Formula, Case, Functional, Remark, Result
gaseous InCl2(iPr-amd), "name: dichloro(N,N'-diisopropylacetamidinato)indium", G0W0@ωB97X-D3(BJ)//ωB97X-D3(BJ), not checked against measurements, "vertical ionization energy from occupied level 8 (counted from the HOMO, degenerate levels as one) 13.2 eV; vertical ionization energy from occupied level 9 (counted from the HOMO, degenerate levels as one) 13.3 eV; vertical ionization energy from occupied level 10 (counted from the HOMO, degenerate levels as one) 14.0 eV; vertical ionization energy from occupied level 11 (counted from the HOMO, degenerate levels as one) 14.0 eV; vertical ionization energy from occupied level 12 (counted from the HOMO, degenerate levels as one) 14.6 eV; vertical ionization energy from occupied level 13 (counted from the HOMO, degenerate levels as one) 15.2 eV"
gaseous AlH3(NCMe), name: (acetonitrile)trihydridoaluminium, G0W0@ωB97X-D3(BJ)//ωB97X-D3(BJ), not checked against measurements, "vertical ionization energy from occupied level 8 (counted from the HOMO, degenerate levels as one) 30.6 eV"
gaseous ZnMe(iPr), name: isopropyl(methyl)zinc, G0W0@ωB97X-D3(BJ)//ωB97X-D3(BJ), not checked against measurements, "vertical ionization energy from occupied level 8 (counted from the HOMO, degenerate levels as one) 15.0 eV; vertical ionization energy from occupied level 9 (counted from the HOMO, degenerate levels as one) 16.4 eV; vertical ionization energy from occupied level 10 (counted from the HOMO, degenerate levels as one) 16.5 eV; vertical ionization energy from occupied level 11 (counted from the HOMO, degenerate levels as one) 18.8 eV; vertical ionization energy from occupied level 12 (counted from the HOMO, degenerate levels as one) 21.6 eV; vertical ionization energy from occupied level 13 (counted from the HOMO, degenerate levels as one) 22.1 eV"
gaseous SiH3(NHMe), name: (methylamino)silane, G0W0@ωB97X-D3(BJ)//ωB97X-D3(BJ), not checked against measurements, "vertical ionization energy from occupied level 8 (counted from the HOMO, degenerate levels as one) 22.1 eV; vertical ionization energy from occupied level 9 (counted from the HOMO, degenerate levels as one) 27.5 eV"
gaseous SiF3Cl, name: chlorotrifluorosilane, G0W0@ωB97X-D3(BJ)//ωB97X-D3(BJ), not checked against measurements, "vertical ionization energy from occupied level 8 (counted from the HOMO, degenerate levels as one) 20.8 eV; vertical ionization energy from occupied level 9 (counted from the HOMO, degenerate levels as one) 26.8 eV; vertical ionization energy from occupied level 10 (counted from the HOMO, degenerate levels as one) 38.4 eV; vertical ionization energy from occupied level 11 (counted from the HOMO, degenerate levels as one) 39.2 eV"
gaseous SnMe3(NSi2H6), name: (disilylamido)trimethyltin, G0W0@ωB97X-D3(BJ)//ωB97X-D3(BJ), not checked against measurements, "vertical ionization energy from occupied level 8 (counted from the HOMO, degenerate levels as one) 13.0 eV; vertical ionization energy from occupied level 9 (counted from the HOMO, degenerate levels as one) 13.2 eV; vertical ionization energy from occupied level 10 (counted from the HOMO, degenerate levels as one) 14.1 eV; vertical ionization energy from occupied level 11 (counted from the HOMO, degenerate levels as one) 14.5 eV; vertical ionization energy from occupied level 12 (counted from the HOMO, degenerate levels as one) 15.5 eV; vertical ionization energy from occupied level 13 (counted from the HOMO, degenerate levels as one) 17.0 eV"